Simulation summary

With hybrid DFT (HSE06), we obtain for ZrZnSb2 (Amm2) (remark: doubtful: it includes the strain energy of another functional's geometry) a formation energy of -0.43 eV/atom.

Calculations on Ni5Al3 (Im-3m) with r²SCAN+rVV10 yield a formation energy of -0.52 eV/atom.

With r²SCAN+SOC, we obtain for ZnAl2HfN4 (I-42m) a formation energy of -1.30 eV/atom.

With PET-MAD-S 1.6 (machine-learned potential), we obtain for LiRhTe2 (R-3m) a formation energy of -0.63 eV/atom.